Simulation summary

* K<sub>8</sub>Na<sub>3</sub>Tl<sub>13</sub> (R-3m, #166), (01-12) facet, a half layer of Na termination above K: DFT (r2SCAN) outward relaxation of surface Na atoms relative to the slab center 0.15 Å
* Sr<sub>5</sub>Co<sub>2</sub>N<sub>4</sub> (P4/ncc, #130), (110) facet, a half layer of Sr termination above CoN<sub>2</sub>: DFT (r2SCAN) outward relaxation of surface Sr atoms relative to the slab center -0.28 Å